DFT results

## PbCdSeTe (space group R3m), (11-20) facet, 6.4 Å film
HSE results
theoretical Eg (direct): 2.453 eV

## BaCuCoAs2 (space group I-4m2), (100) surface, 4.1 Å film
GGA-PBE results
remark: doubtful
largest atomic spin magnetic moment: 0.139 μ_B

## hafnium trisulfide (space group P21/m), 2D sheet, 2 layers
HSE06@PBE results
ionization potential: 6.5 eV

## orthorhombic chromium monoboride, (001) facet, 21.7 Å film
GGA-PBEsol results
WF: 4.8 eV
lab value: CrB (Cmcm): work function 3.03 eV (298 K)

## Y2TaNbO8 (space group P1)
GGA-PBE results
orientationally averaged effective hole mass (harmonic average): 1.875 m_0
polycrystalline shear modulus in the Voigt-Reuss-Hill approximation: 75.43 GPa
Hill-averaged Young's modulus: 192.9 GPa
maximum zone-centre phonon frequency ω_max of the modelled cell: 746.9 1/cm
excess enthalpy over a mechanical mixture of P21 YNbO4 and P21 YTaO4: 0.770 meV per atom

## orthorhombic tin selenide (space group Pnma), 2D sheet, 2 layers
r2SCAN+rVV10 results
theoretical Eg (direct): 1.464 eV
lab value: bulk SnSe (Pnma): smallest direct gap 1.3 eV

## TiAl2 (space group Cmmm), neutral titanium-site vacancy (VTi), 36-atom cell, Ti-rich
r²SCAN results
energy of formation: 2.3 eV

## titanium dioxide (anatase)
GGA-PBE results
a-axis lattice constant: 3.803 Å
lattice constant c: 9.712 Å
mass density: 3.777 g cm⁻³
nearest-neighbor distance averaged over all atoms: 1.948 Å
shortest interatomic distance: 1.948 Å
lab value: a = 3.789, c = 9.537 Å (anatase), density 3.9 g/cm³ (anatase, specific gravity)

## WReO6 (space group P4/mmm), neutral rhenium-on-tungsten antisite (ReW), 32-atom cell
GGA-PBE results
average outward breathing displacement of the defect's nearest neighbours: -0.019 Å
largest host-atom relaxation distance: 0.024 Å

## Mo2S3Se (space group R3m), iron substituting for molybdenum (FeMo) (next to 6 S), 1 in 8
DFT-LDA results
total spin moment ms of the cell: 2.053 μ_B
largest atomic spin magnetic moment: 1.950 μ_B

## Ga2S3 (space group Imm2), (100) surface, 3.6 Å film
MACE-MPA-0 (machine-learned potential) results
E_surf: 0.3 J/m²

## Si2CGe (space group P-4m2), neutral germanium-on-silicon antisite (GeSi) (next to 2 C), 32-atom cell
GFN1-xTB (tight binding) results
electronic density of states near the Fermi level (within about 0.4 eV): 0.054 states/eV per atom

## Li2TaSbO6 (space group R-3), (11-20) facet, 10.4 Å film
GGA-PBE results
E_surf: 1.2 J/m²

## Ba2Sr3CdO6 (space group Pmm2)
PBE+D3 results
remark: doubtful: the cell and its end members may not have kept one structure
excess enthalpy over a mechanical mixture of Pmmm Sr5CdO6 and Pmmm Ba5CdO6: 19.96 meV per atom

## LaY2LuO6 (space group P3m1), hafnium substituting for yttrium (HfY) (4-fold site), 1 in 6
GGA-PBE results
remark: doubtful
total spin moment ms of the cell: 0.203 μ_B
largest atomic spin magnetic moment: 0.023 μ_B

## Ta2Si3C5 (space group R3m), neutral C vacancy (site 2 of 5), 40-atom cell
GGA-PBEsol results
electronic density of states near the Fermi level (within about 0.4 eV): 0.303 states/eV per atom

## Cd2SSe (space group P3m1), neutral cadmium self-interstitial (Cd_i), 36-atom cell, from the pure elements
LAK results
remark: doubtful: it includes the strain energy of another functional's geometry
energy of formation: 3.0 eV

## LiZrNbCu (space group Pmm2), neutral niobium-on-lithium antisite (NbLi) (next to 2 Cu, 2 Li, 6 Nb and 1 Zr), 32-atom cell, from the pure elements
r²SCAN results
remark: doubtful: it includes the strain energy of another functional's geometry
energy of formation: 0.2 eV

## In4As3P (space group P-43m)
PET-MAD-S 1.6 (machine-learned potential) results
heat of formation: -0.4 eV/atom

## MnZn (space group Pm-3m), (110) facet, 4.2 Å film
MACE-MPA-0 (machine-learned potential) results
E_surf: 1.3 J/m²

## SnCdSeTe (space group R3m), neutral tin-on-selenium antisite (SnSe), 28-atom cell, from the pure elements
GGA-PBE results
energy of formation: 1.3 eV

## AlBAs2 (space group R3m), (11-20) facet, 9.1 Å film
GGA-PBE results
ionization potential: 4.9 eV

## YNbSe4 (space group P-6m2), neutral Nb-on-Y antisite, 24-atom cell
GGA-PBEsol results
remark: doubtful
electronic density of states near the Fermi level (within about 0.4 eV): 0.689 states/eV per atom

## B3 aluminum antimonide
LAK results
maximum zone-centre phonon frequency ω_max of the modelled cell: 339.2 1/cm